DFT results

r2SCAN+SOC gives a (100)-oriented CaRh₂Si₂ surface (space group I4/mmm) (film thickness 4.0 Å) a work function Φ of 4.09 eV.
HSE06 hybrid DFT predicts that a (112̄0)-oriented LiNbO₂ surface (space group R3m) (film thickness 7.2 Å) has a calculated smallest direct gap of 1.060 eV.
DFT (PBEsol) predicts that a (100) slab of CoNi₂Ta (~7 Å thick) has a density of electronic states g(E) within roughly 0.2 eV on either side of the Fermi level of 1.140 states/eV per atom.
DFT (PBEsol) predicts that a neutral As vacancy (site 1 of 2) in Ga3N2As (space group P3m1) (36-atom cell) has a density of electronic states g(E) within roughly 0.4 eV on either side of the Fermi level of 0.095 states/eV per atom.
DFT (PBEsol) predicts that the (100) surface of InGa4As2Sb3 (space group I-4m2) (8.5 Å film) has a calculated band gap of 0.31 eV.
r2SCAN meta-GGA gives a (001)-oriented MnTa₂ surface (space group I4/mmm) (film thickness 9.7 Å) a calculated band gap of 0.00 eV.
r2SCAN meta-GGA gives a (112̄0)-oriented KLi₂LuSb₂ surface (space group P3̄m1) (film thickness 11.5 Å) a VBM depth below vacuum of 3.69 eV.
HISS+SOC gives CdISbSe₂ (space group C2/m) a calculated band gap of 1.93 eV.